Calculations on the cubic TiPtGe(100)/tetragonal ZnGa2Te4(001) interface, lattice match 2 with r2SCAN+rVV10 yield a work per unit area to separate the interface into two free surfaces of 1.99 J m-2, a closest atomic contact across the interface of 2.58 angstrom and an interface dipole of 0.131 eV.
With r2SCAN+rVV10, we obtain for the cubic ZnS(110)/orthorhombic Ca2Ga2O5(010) interface a work per unit area to separate the interface into two free surfaces of 1.28 J m-2, a closest atomic contact across the interface of 1.96 angstrom and an interface dipole of 0.702 eV.
With r2SCAN+rVV10, we obtain for the orthorhombic Na2PtO2(010)/trirutile MgSb2O6(100) interface, lattice match 2 a work per unit area to separate the interface into two free surfaces of 0.971 J m-2, a closest atomic contact across the interface of 2.20 angstrom and an interface dipole of -2.41 eV.
With r2SCAN+rVV10, we obtain for the tetragonal HgCdTe2(001) [zincblende (100)]/trigonal SnSe2(0001) interface a work per unit area to separate the interface into two free surfaces of 0.239 J m-2, a closest atomic contact across the interface of 3.26 angstrom and an interface dipole of -0.245 eV.
With r2SCAN+rVV10, we obtain for the monoclinic Zn2V2O7(021)/tetragonal CuGaS2(110) interface a work per unit area to separate the interface into two free surfaces of 0.652 J m-2, a closest atomic contact across the interface of 1.90 angstrom and an interface dipole of 0.438 eV.
With r2SCAN+rVV10, we obtain for the cubic AlAs(100)/tetragonal HfO2(001) interface a work per unit area to separate the interface into two free surfaces of 1.05 J m-2, a closest atomic contact across the interface of 1.81 angstrom and an interface dipole of 0.837 eV.
Calculations on the orthorhombic SiSe2(010)/tetragonal AgGaSe2(101) interface with r2SCAN+rVV10 yield a work per unit area to separate the interface into two free surfaces of 0.312 J m-2, a closest atomic contact across the interface of 2.79 angstrom and an interface dipole of -0.588 eV.
Calculations on the rhombohedral ZnSnF6(11-20)/orthorhombic BaTiO3(100) interface with r2SCAN+rVV10 yield a work per unit area to separate the interface into two free surfaces of 0.947 J m-2, a closest atomic contact across the interface of 1.88 angstrom and an interface dipole of 1.35 eV.
Calculations on the fcc Al(111)/tetragonal CuAl2(110) interface with r2SCAN+rVV10 yield a work per unit area to separate the interface into two free surfaces of 2.02 J m-2, a closest atomic contact across the interface of 2.67 angstrom and a contact potential difference (CPD) of -0.375 eV.
With r2SCAN+rVV10, we obtain for P4/mbm Ta3B2(100) on P21/m TaSe3(10-2) a work per unit area to separate the interface into two free surfaces of 2.00 J m-2, a closest atomic contact across the interface of 2.07 angstrom and a contact potential difference (CPD) of -1.12 eV.
With r2SCAN+rVV10, we obtain for the tetragonal SrMoO4(001)/cubic GaAs(110) interface, lattice match 2 a work per unit area to separate the interface into two free surfaces of 0.529 J m-2, a closest atomic contact across the interface of 2.07 angstrom and an interface dipole of -0.945 eV.
With r2SCAN+rVV10, we obtain for Au(111) in contact with HfO2(111) (baddeleyite type) (remark: this method failed a lab check: a work of adhesion's change between two substrates) a reversible work per unit area to separate the interface into two free surfaces of 0.690 J m-2, a work of adhesion (capped at twice the metal surface energy) of 0.695 J m-2 and a contact angle of 116 degrees.